DFT results

Crystal	Space group	System	Functional	Result
Ca3UN4	I4/mmm	-	r2SCAN+rVV10	magnetic moment 0.00 μB per atom
cubic SrPb	Pm-3m	wavelength: 633, thickness: 10	DFT (r2SCAN)	plasma energy (minimum over polarisation directions) 6.59 eV; reflectance at 633 nm 77 %; plasmonic quality factor −ε1/ε2 at 633 nm 1.98; L* 85; colour coordinate a* -1; b* 28
hexagonal sodium trifluorostannate (NaSnF3)	P63mc	-	DFT (PBEsol)	mean atomic volume 18.2 Å³ per atom
MgHfBi	I4/mmm	-	DFT (r2SCAN)	mean atomic volume 24.2 Å³ per atom